HSE06 gives Os on Ga's site in β-Ga2O3 in C2/m (charge +2, spin 3/2, on the Ga site with 6 O at a mean 2.00 Å, about Cs symmetry, nucleus: Ga with 4 O at 1.81 to 1.93 Å, 3.47 Å from the atom with the most spin, mean of 2 alike) (remark: the isotropic part lacks core polarization) a principal value of A(⁶⁹Ga) closest to zero of 6.34 MHz, a ⁶⁹Ga principal hyperfine coupling constant (second largest in magnitude) of 6.38 MHz and a largest-magnitude principal value of the ⁶⁹Ga hyperfine tensor of 9.21 MHz.

HSE06 predicts that the (B(Ga)–Fe(Ga)) defect complex in wurtzite gallium nitride (charge +1, spin 3, about C1 symmetry, nucleus: Ga with 4 N at 1.93 to 1.94 Å, 4.49 Å from the atom with the most spin) (remark: a state with opposed spins is lower; not HSE06's ground state; the isotropic part lacks core polarization) has a principal value of A(⁶⁹Ga) closest to zero of -16.2 MHz, a ⁶⁹Ga principal hyperfine coupling constant (second largest in magnitude) of -16.6 MHz and a largest-magnitude principal value of the ⁶⁹Ga hyperfine tensor of -16.8 MHz.

HSE06 gives the (N(As)–H(i)) defect complex in zincblende gallium arsenide in F-43m (charge 0, spin 1/2, about C3v symmetry, nucleus: Ga with 4 As at 2.44 to 2.45 Å, 3.9 Å from the atom with the most spin, mean of 3 alike) (remark: the isotropic part lacks core polarization) a principal value of A(⁶⁹Ga) closest to zero of 118 MHz, a ⁶⁹Ga principal hyperfine coupling constant (second largest in magnitude) of 120 MHz and a largest-magnitude principal value of the ⁶⁹Ga hyperfine tensor of 136 MHz.

HSE06 gives the Pt(Ga) defect in 3C-gallium phosphide (charge +1, spin 1, about Cs symmetry, nucleus: Ga with 4 P at 2.35 to 2.38 Å, 3.9 Å from the atom with the most spin) (remark: the ground state is unsure; the isotropic part lacks core polarization) a principal value of A(⁶⁹Ga) closest to zero of 26.6 MHz, a ⁶⁹Ga principal hyperfine coupling constant (second largest in magnitude) of 27.1 MHz and a largest-magnitude principal value of the ⁶⁹Ga hyperfine tensor of 38.6 MHz.

HSE06 predicts that Ga on Hf's site next to Ti on Hf's site in HfZrO4 in Pc (polar orthorhombic phase, Hf and Zr in alternate (001) planes, charge 0, spin 1/2, about C1 symmetry, nucleus: Ga with 4 O at 1.90 to 1.97 Å, part of the defect, 2.81 Å from the atom with the most spin) (remark: a lower, rearranged state exists; the isotropic part lacks core polarization) has a principal value of A(⁶⁹Ga) closest to zero of -8.98 MHz, a ⁶⁹Ga principal hyperfine coupling constant (second largest in magnitude) of -10.1 MHz and a largest-magnitude principal value of the ⁶⁹Ga hyperfine tensor of -10.2 MHz.